Computed values

a photovoltaic cell's simulation (drift-diffusion, with HSE06's gap and AMSET on r2SCAN's bands) predicts that CuZnGaSe2S [C222] (light: 638, lifetime: 1, gap: HSE06, bands: semilocal) has a cell efficiency under the laser at 638 nm of 47.7 %, an open-circuit voltage under the laser at 638 nm of 1.19 V, a short-circuit current per watt under the laser at 638 nm of 501 mA/W and a fill factor under the laser at 638 nm of 80 %.

a photovoltaic cell's simulation (drift-diffusion from r2SCAN+rVV10 and HSE06, with an input set by hand) gives ordered Hg0.5Zn0.5S [Pna21, #33] (light: 638, lifetime: 1, gap: HSE06, bands: semilocal, electron mobility: 549, hole mobility: 25) (remark: with an input set by hand) a cell efficiency under the laser at 638 nm of 53.6 %, an open-circuit voltage under the laser at 638 nm of 1.33 V, a short-circuit current per watt under the laser at 638 nm of 476 mA/W and a fill factor under the laser at 638 nm of 85 %.

a photovoltaic cell's simulation (drift-diffusion, with HSE06's gap and AMSET on r2SCAN's bands) predicts that Ga3In2Cu3P2S6 [P-4m2, #115] has a cell efficiency under the laser at 638 nm of 42.8 %, a fill factor under the laser at 638 nm of 82 %, a short-circuit current per watt under the laser at 638 nm of 498 mA/W and an open-circuit voltage under the laser at 638 nm of 1.05 V.

a photovoltaic cell's simulation (drift-diffusion, with HSE06's gap and AMSET on r2SCAN's bands) gives AlGaZnAs2Se [P3m1, #156] a cell efficiency under the laser at 638 nm of 51.5 %, a fill factor under the laser at 638 nm of 84 %, a short-circuit current per watt under the laser at 638 nm of 506 mA/W and an open-circuit voltage under the laser at 638 nm of 1.21 V.